Compound, Space group, Case, Functional, Remark, Surface energy per unit area [J/m²]
ScHf4Zn5, P4/mmm, "(110) surface, 9.2 Å film", PET-OMAD-S (machine-learned potential), -, 1.78
Ti4WGe3, No. 140, "(1 0 1) face, film thickness 6.8 Å", PET-OMAD-S (machine-learned potential), -, 2.00
α-PbCl2-type MnF2, -, "(0 0 1) face, film thickness 6.9 Å", HSE06, "not the ground state; doubtful: the cells may differ in a second way, such as a distortion that only some of them made, so their differences needn't come from the stated change", 0.07
FrCdP, P4/nmm, "(100) surface, 11.2 Å film", HSEsol+SOC, doubtful: it includes the strain energy of another functional's geometry, 0.44
NbN, No. 109, "(1 1 0) face, film thickness 4.1 Å", r²SCAN, -, 2.84
Rh2ZnIn5, No. 84, "(0 0 1) face, film thickness 3.6 Å", HSE03, doubtful: it includes the strain energy of another functional's geometry, 1.25
ordered Zr0.75Ti0.25As, No. 156, "(11-20) face, film thickness 9.3 Å", r2SCAN+SOC, doubtful: it includes the strain energy of another functional's geometry, 1.51
Sr2HgAsSb, No. 36, "(1 0 0) face, film thickness 4.6 Å", MACE-MPA-0 (machine-learned potential), -, 0.59